{"formula": "TlYbInTe3", "sg": "Cmcm", "xc": "r2SCAN+rVV10", "states at the Fermi level [per eV per atom]": 0.47}